Li4B3C5 in Pmm2, element: C
functional: r2SCAN, with a core hole
mean C 1s core-level binding energy from core-hole calculations: 283.75 eV
ΔEB of C 1s (max − min over sites): 2.13 eV